Computed values

Within BLYP, a (101̄0)-oriented film of Fe₂Ge (approximately 11 Å thick, with Pt on the outermost Fe sites) is found to have a net moment of 1.18 μB/atom.
A freestanding sheet of monoclinic AlNaP₂Se₆ in C2 (number of layers: 3) was studied in HSE12 (remark: doubtful: differences from other cells or methods may come from unequal k-meshes, smearings or other settings), where its calculated band gap equals 3.34 eV.
Within r2SCAN, a neutral Cu-on-Ti antisite defect in rhombohedral CrTi₃Cu₂S₈ in R3̄m (28-atom cell, chemical potentials of the pure elements) (remark: not the ground state) is found to have a defect formation energy of 4.19 eV.
Within PET-MAD-S 1.6 (machine-learned potential), the (110) surface of tetragonal Ir₄TiSc₃ in P4/mmm (10.9 Å thick) is found to have a surface energy of 2.10 J/m2.
The (110) surface of monoclinic V₂SrO₆ in C2/m (6.7 Å thick) was studied in SCAN+rVV10 (remark: doubtful: the cells may differ in a second way, such as a distortion that only some of them made, so their differences needn't come from the stated change), where its electron affinity equals 4.09 eV.
A neutral S-on-Se antisite defect (site 5 of 7) in trigonal Ti₂Hf₂SSe₇ in P3m1 (36 atoms per supercell) was studied in LDA, where its density of states within about 0.4 eV of the Fermi level equals 0.289 states/eV per atom.
NbRh5In4 in P4/mmm was studied in PBEsol, where its density of states within about 0.2 eV of the Fermi level equals 0.541 states/eV per atom, its shear modulus (Hill average) equals 69.05 GPa, its Young's modulus (Hill average) equals 184.2 GPa, its elastic constant C11 equals 265.2 GPa, its elastic constant C12 equals 123.5 GPa and its elastic constant C13 equals 162.3 GPa.
ZnHg4Se2Te3 in Cm was studied in r2SCAN, where its mean distance from Zn to its 4 nearest neighbours equals 2.562 Å and its mean distance from Hg to its 4 nearest neighbours equals 2.787 Å.